Simulation summary

the gas-phase oxidative addition of CH₄ to CoCl₂ to form CoH(CH₃)Cl₂ was studied in transition-state theory with Eckart tunneling on CCSD(T)//ωB97X-D3(BJ) (remark: the same calculation in ωB97M-V missed its lab check on rates; a large T1 diagnostic; needs a change of spin, so may be far slower; may be far slower at low pressure; its basis overbinds saddles with such heavy atoms, so the barrier is probably too low), where its log10 of the high-pressure-limit rate constant (cm³ molecule⁻¹ s⁻¹) at 100 °C for the doublet pathway equals -36.6, its log10 of the high-pressure-limit rate constant (cm³ molecule⁻¹ s⁻¹) at 200 °C for the doublet pathway equals -31.4, its log10 of the high-pressure-limit rate constant (cm³ molecule⁻¹ s⁻¹) at 300 °C for the doublet pathway equals -27.9 and its log10 of the high-pressure-limit rate constant (cm³ molecule⁻¹ s⁻¹) at 400 °C for the doublet pathway equals -25.4.
Within HSE06, an O vacancy with two H 2.4 and 2.7 Å away (charge +1; as H2; the missing O was bonded to 1 In, 1 Ga and 1 Zn; the metals nearest to the vacant site are Ga at 2.0 Å, Zn at 2.0 Å, In at 2.9 Å, Ga at 3.1 Å and Ga at 3.2 Å) in amorphous oxide with a metal composition of In:Ga:Zn = 1:2:1 (remark: not checked against measurements; a learned potential made the glass) is found to have an energy measured from the midpoint of the two neighbouring charge states' energies (never thermodynamically stable if positive) of 1.45 eV.